Computed values

| compound | symmetry | theory | result |
|---|---|---|---|
| HfZrBiP | P-3m1 | DFT (r2SCAN) | avg. Bader charge (Hf) 1.59 e; avg. Bader charge (Zr) 1.55 e; avg. Bader charge (Bi) -1.17 e; avg. Bader charge (P) -1.98 e |
| Sc3Cu8Ag | P3m1 | DFT (r2SCAN) | reflectance (λ = 450 nm) 51 %; reflectance (λ = 550 nm) 55 %; reflectance (λ = 633 nm) 57 %; reflectance (λ = 650 nm) 58 % |
| Sc4MoAl3 | I4/mmm | DFT (r2SCAN) | ε2^inter(3 eV) 24; ε2^inter(5 eV) 8.3 |
| CsBiCl14 | P1 | r²SCAN+rVV10 | theoretical smallest direct gap 2.61 eV; theoretical band-gap energy (incl. SOC) 2.51 eV |